{"formula": "magnesium beryllium nitride MgBe₂N₂", "sg": "P3̄m1, no. 164", "xc": "DD-r²SCANH", "calculated band gap [eV]": 6.41}
{"formula": "Al1 Li1 O8 Si3", "sg": "P4̄, no. 81", "xc": "HSE06 hybrid DFT", "calculated band gap [eV]": 7.41}
{"formula": "strontium oxide SrO", "sg": "P6₃/mmc, no. 194", "xc": "DD-r²SCANH with spin-orbit coupling", "calculated band gap [eV]": 5.96, "experiment": "SrO (Fm-3m): band gap = 6.0 eV"}
{"formula": "Rb2 S2 Te1 Ti1", "sg": "Cmcm, no. 63", "xc": "HSE06 with spin-orbit coupling", "calculated band gap [eV]": 1.63}
{"formula": "sodium lanthanum sulfide NaLaS₂", "sg": "R3̄m, no. 166", "xc": "HSE06 hybrid DFT", "calculated band gap [eV]": 3.34}
{"formula": "ordered Mg₀.₈Cd₀.₂Te", "sg": "I4̄m2, no. 119", "xc": "HSE06 hybrid DFT", "calculated band gap [eV]": 2.78}
{"formula": "Be2AlCl2F5", "sg": "C2/m", "xc": "HSE06 hybrid DFT", "calculated band gap [eV]": 7.86}
{"formula": "Cs2LiAuCl6", "sg": "I4/mmm", "xc": "HSE06 hybrid DFT", "calculated band gap [eV]": 2.33}
{"formula": "C1 F2 Mo2", "sg": "R3̄m, no. 166", "xc": "r²SCAN+rVV10", "calculated band gap [eV]": 0.00}
{"formula": "La7Sb3As6", "sg": "Fm-3m", "xc": "r2SCAN meta-GGA", "calculated band gap [eV]": 0.14}
{"formula": "iron rhodium nitride Fe₃RhN", "sg": "P4/mmm, no. 123", "xc": "r2SCAN meta-GGA", "calculated band gap [eV]": 0.00}
{"formula": "cotunnite-type BaBrCl", "xc": "r²SCAN+rVV10", "calculated band gap [eV]": 5.21}